We ran DFT (r2SCAN) on Rh1 Ru2 Zr4 in R-3m and found that its CIELAB lightness is 75, its a* is 5, its CIELAB b* is 0.00 and its chroma C* is 5. We ran DFT (r2SCAN) on ScNbGa in P4/nmm and found that its CIELAB lightness is 79, its a* is -2, its CIELAB b* is 4 and its chroma C* is 5. We ran DFT (r2SCAN) on LaMg4Co in Pmma and found that its CIELAB lightness is 82, its a* is 0.00, its CIELAB b* is 4 and its chroma C* is 4. When Al9 Ca3 Mg2 in Immm is calculated with DFT (r2SCAN), the CIELAB lightness is 85, the a* is -2, the CIELAB b* is -3 and the chroma C* is 4. We ran DFT (r2SCAN) on Ga1 Mg1 Pt1 in P6_3/mmc and found that its CIELAB lightness is 87, its a* is -5, its CIELAB b* is 23 and its chroma C* is 23. When As1 Ca1 Pt3 in I4mm is calculated with DFT (r2SCAN), the CIELAB lightness is 77, the a* is 6, the CIELAB b* is -3 and the chroma C* is 6. When Pt2 Si2 Sr3 in Immm is calculated with DFT (r2SCAN), the CIELAB lightness is 80, the a* is 1, the CIELAB b* is 2 and the chroma C* is 3. We ran DFT (r2SCAN) on Ca2Pd in Pnma and found that its CIELAB lightness is 80, its a* is -1, its CIELAB b* is 16 and its chroma C* is 16. When Sr3Ga4 in Cmcm is calculated with DFT (r2SCAN), the CIELAB lightness is 81, the a* is -1, the CIELAB b* is 6 and the chroma C* is 6. When Al4 In1 Sr2 Zn3 in P-4m2 is calculated with DFT (r2SCAN), the CIELAB lightness is 80, the a* is 3, the CIELAB b* is -1 and the chroma C* is 3. When Y2Ag3Al5 in Ibam is calculated with DFT (r2SCAN), the CIELAB lightness is 74, the a* is 2, the CIELAB b* is -2 and the chroma C* is 2. When RhPt3Sb8 in R-3 is calculated with DFT (r2SCAN), the CIELAB lightness is 80, the a* is -1, the CIELAB b* is -1 and the chroma C* is 2.